Simulation summary

crystal; case; method; Ir-O distance (bond that the reaction breaks) [Å]; Ir-O Mayer bond order (bond that the reaction breaks); H-N distance (bond that the reaction breaks) [Å]; H-N Mayer bond order (bond that the reaction breaks); Ir-N distance (bond that the reaction forms) [Å]; Ir-N Mayer bond order (bond that the reaction forms)
reactant complex of the gas-phase protolysis Ir(acac)(cod) + (CH3)2NNH2 → Ir(CH3N(CH3)NH)(cod) + Hacac; "singlet; Hacac: acetylacetone (enol), acac: acetylacetonate, cod: 1,5-cyclooctadiene"; ωB97X-D3(BJ); 2.08; 0.65; 1.02; 0.98; 2.37; 0.24